Calculated properties

At the DFT (PBEsol) level, Ti5S4 (I4/m, tetragonal) shows a density of states within about 0.2 eV of the Fermi level of 0.783 states/eV per atom, a shear modulus (Hill average) of 55.26 GPa, a Young's modulus (Hill average) of 141.0 GPa, an elastic constant C11 of 155.5 GPa, an elastic constant C12 of 97.58 GPa and an elastic constant C13 of 57.85 GPa.

At the SCAN level, LuNi2B2C (I4/mmm, tetragonal) (uniaxial [001] strain of +1%) shows a density of states within about 0.2 eV of the Fermi level of 0.489 states/eV per atom, an energy relative to the unstrained cell of 1.068 meV/atom and a uniaxial stress, positive in tension of 3.305 GPa.

According to HSE03, V5Pd (Cmmm, orthorhombic) has a density of states within about 0.2 eV of the Fermi level of 0.671 states/eV per atom.

According to MS-B86bl, A15 Cr3Pt (Pm-3n) (at 6 GPa) has a density of states within about 0.2 eV of the Fermi level of 1.408 states/eV per atom.

According to DFT (LDA), Zr2Se (P4/nmm) has a density of states within about 0.2 eV of the Fermi level of 0.684 states/eV per atom.

At the hybrid DFT (HSE06) level, RuRh (I4_1/amd, tetragonal) shows a density of states within about 0.2 eV of the Fermi level of 0.927 states/eV per atom and a mean Fermi velocity of 5.972 10⁵ m/s.

According to DFT (PBEsol), TaRu3RhAl3 (Amm2, orthorhombic) has a density of states within about 0.2 eV of the Fermi level of 0.302 states/eV per atom, a shear modulus (Hill average) of 122.3 GPa, a Young's modulus (Hill average) of 312.9 GPa, a Poisson's ratio (Hill average) of 0.280, a longitudinal speed of sound in a polycrystal of 6.298 km/s and a transverse speed of sound in a polycrystal of 3.484 km/s.

At the HSEsol level, HfZrVN2 (R3m, rhombohedral) shows a density of states within about 0.2 eV of the Fermi level of 0.340 states/eV per atom.

According to MGGAC, Cu2Ga3 (P-3m1, trigonal) has a density of states within about 0.2 eV of the Fermi level of 0.352 states/eV per atom.

At the vdW-DF3-opt1 level, YNiC2 (Amm2, orthorhombic) shows a density of states within about 0.2 eV of the Fermi level of 0.321 states/eV per atom and a mean Fermi velocity of 3.490 10⁵ m/s.

According to DFT (r2SCAN), AlAgCu2 (P2/m, monoclinic) (using the NiAgCu2 cell parameters) has a density of states within about 0.2 eV of the Fermi level of 0.269 states/eV per atom, a mean Fermi velocity of 9.507 10⁵ m/s, a Drude plasma energy (mean over directions) of 8.055 eV and a resistivity times mean free path, ρλ (mean over directions) of 8.606 10⁻¹⁶ Ω m².

According to LDA (VWN), 3R-NbS2 has a density of states within about 0.2 eV of the Fermi level of 0.942 states/eV per atom and a mean Fermi velocity of 2.285 10⁵ m/s.

At the AM05 level, Zn4CuSi (P4/mmm, tetragonal) shows a density of states within about 0.2 eV of the Fermi level of 0.260 states/eV per atom.

At the MS1 level, NbNi4 (I4/m, tetragonal) shows a density of states within about 0.2 eV of the Fermi level of 1.172 states/eV per atom.

According to DFT (LDA), Al2RuGa3 (R-3m, rhombohedral) has a density of states within about 0.2 eV of the Fermi level of 0.485 states/eV per atom.

According to GAM, Ta4N3 (I4/mmm) has a density of states within about 0.2 eV of the Fermi level of 0.336 states/eV per atom.